Calculated properties

Cl6 Cr1 Mn1 Tl2 (space group No. 123), under uniaxial strain of -3% in the [100] direction, other dimensions fixed; PBE; average nearest-neighbor distance ⟨d$_{NN}$⟩: 2.658 Å; minimum distance from Tl to its nearest neighbors: 3.437 Å; d$_{max}$ from Tl to its first coordination shell: 3.593 Å
O5 Ta1 V1 (space group No. 10), +3% isotropic strain within the (001) plane; PBEsol; lattice parameter along the a axis: 5.586 Å; lattice constant b: 3.526 Å; unit cell dimension c: 11.69 Å; mass density: 4.505 g/cm³; average nearest-neighbor distance ⟨d$_{NN}$⟩: 1.788 Å; minimum distance from O to its nearest neighbors: 1.661 Å
Ag1 Au1 Pd2 Zn2 (space group No. 187); SevenNet-l3i5 (machine-learned potential); average volume per atom: 15.9 Å3/atom
Fe2 Li1 Ni3 O8 (space group No. 160); PBE+U; ΔH$_{f}$: -1.38 eV atom⁻¹
Cu1 F6 Ti1 (space group No. 2); PBEsol; largest local spin magnetic moment μ$_{spin}$: 0.741 Bohr magnetons
Al4 As1 P3 (space group No. 8), +1.2% isotropic strain within the (001) plane; PBE; lowest zone-centre optic mode frequency (negative when imaginary): 94.47 cm^-1; mean electronic dielectric constant ε$_{∞}$: 8.522; direction-averaged n(0): 2.919
Hf2 N4 Ti1 V1 (space group No. 99), -3.6% [100] uniaxial strain; r²SCAN (remark: doubtful); strain-induced change in total energy: 20.18 meV atom⁻¹
cubic Ag2O (space group Pn-3m); HSE06; calculated band gap E$_{g}$: 1.24 eV; vs expt.: band gap 1.2 eV